{"compound": "Y₄CoCr₃O₁₂", "space_group": "P1̄", "method": "r²SCAN+U and HSE06", "maximum polar LO phonon wavenumber [cm-1]": 720}
{"compound": "CsCl-type CdO", "method": "HSE06 with spin–orbit coupling", "300 K thermoelectric power (TEP) without doping [uV/K]": 1, "600 K thermoelectric power (TEP) without doping [uV/K]": -9, "900 K thermoelectric power (TEP) without doping [uV/K]": -16}
{"compound": "GaAlTe₃", "space_group": "Cc", "method": "r²SCAN+rVV10", "heat of formation [eV/atom]": -0.45}
{"compound": "BaMg₂F₇", "space_group": "Cmmm", "method": "r²SCAN", "remark": "has imaginary modes", "frequency of the most unstable phonon mode [cm-1]": -207, "phonon cut-off frequency ν_max [cm-1]": 591, "highest zone-center longitudinal optical phonon frequency [cm-1]": 591}
{"compound": "K₂Pd₃Se₄", "space_group": "Fddd", "method": "r²SCAN+rVV10", "phonon cut-off frequency ν_max [cm-1]": 257, "phonon band center [cm-1]": 134, "Debye temperature from the first moment of the phonon density of states [K]": 258, "largest phonon band gap [cm-1]": 16, "zero-point energy correction [meV/atom]": 25.0, "specific heat at constant volume at 298 K [J/(g K)]": 0.302}
{"compound": "Ga₃O₃(PO₄)", "space_group": "R3m", "method": "r²SCAN", "pressure coefficient of the highest-frequency mode [cm-1/GPa]": 4.8, "−∂ln ν/∂ln V for the topmost phonon mode": 0.72, "lowest Grüneisen parameter among modes from 50 cm-1 upward": -5.9, "bulk modulus B [GPa]": 172}
{"compound": "SrSc₂S₄", "space_group": "Pnma", "system": "T = 300 K", "method": "r²SCAN", "50% thermal conductivity accumulation frequency [cm-1]": 67, "90% thermal conductivity accumulation frequency [cm-1]": 183}
{"compound": "TiVO₃", "space_group": "R3̄", "system": "T = 300 K", "method": "r²SCAN+U", "50% thermal conductivity accumulation frequency [cm-1]": 85, "90% thermal conductivity accumulation frequency [cm-1]": 237}
{"compound": "Cs₃Er₂Br₉", "space_group": "R3̄c", "system": "T = 300 K", "method": "r²SCAN+rVV10", "median mean free path Λ of thermal energy carriers [nm]": 6.5, "thermal-conductivity-weighted median phonon group velocity [km/s]": 1.2, "median phonon lifetime (heat-carrying modes) [ps]": 4.3}
{"compound": "Ti₂Nb₃Ru", "space_group": "P6₃/mmc", "method": "r²SCAN", "rms Fermi velocity [×10⁶ m/s]": 0.35, "logarithmic moment ω_ln of the Eliashberg function [meV]": 18, "coupling-weighted RMS phonon energy [meV]": 20, "λ⟨ω²⟩ [meV²]": 150, "phonon energy at 50% of the integrated e-ph coupling strength λ [meV]": 18, "highest phonon energy ħω_max [meV]": 41}
{"compound": "Sr4As2Te", "space_group": "Fd-3m", "system": "at 300 K", "method": "r²SCAN+rVV10", "median mean free path Λ of thermal energy carriers [nm]": 26, "thermal-conductivity-weighted median phonon group velocity [km/s]": 1.6, "median phonon lifetime (heat-carrying modes) [ps]": 15}
{"compound": "K₃BS₃", "space_group": "P2₁/c", "method": "r²SCAN+rVV10", "remark": "without LO-TO splitting", "highest phonon wavenumber at q = 0 (without LO–TO splitting) [cm-1]": 833}
{"compound": "Mg₂AlSbO₆", "space_group": "R3", "method": "r²SCAN", "electronic contribution to the dielectric constant": 3.38, "ionic dielectric constant": 6.95, "refractive index": 1.84, "birefringence magnitude": 0.000, "sub-bandgap reflectance": 0.087, "electronic polarizability volume [Å³ per formula unit]": 10.6}
{"compound": "RbVO₂(SO₄)·3H₂O", "space_group": "P2₁", "method": "r²SCAN", "static dielectric constant ε_0": 6.2}
{"compound": "SrBi₆O₄(PO₄)₄", "space_group": "P1̄", "method": "r²SCAN", "static dielectric constant ε_0": 33.8}
{"compound": "KBaAsO₄", "space_group": "Pnma", "method": "r²SCAN", "heat of formation [eV/atom]": -2.30}